Computed values

compound  symmetry  case  theory  remark  E_form [eV]
cubic Ti6Ir7Al16  Fm-3m  neutral Ti antisite on the Ir site (site 2 of 2), vs. pure elements, 29 atoms/cell  LDA  doubtful: it includes the strain energy of another functional's geometry  3.44